Formula  Space group  Functional  Bi 6s electron count per atom (filled states)  Band center ε_6s − E_F of occupied Bi states [eV]  Bi 6p electron count per atom (filled states)  Ge 4s electron count per atom (filled states)  Band center ε_4s − E_F of occupied Ge states [eV]  Ge 4p electron count per atom (filled states)
Sr2BiGeSe5  Cmc21  r²SCAN+rVV10  2.0  -11.54  2.3  1.5  -9.20  2.2